{"compound": "BaSb2O6", "space_group": "P-31m", "system": "in the SrSb2O6 lattice", "method": "GLLB-SC", "remark": "doubtful", "direction-averaged hole mass mh (harmonic mean) [m₀]": 1.799}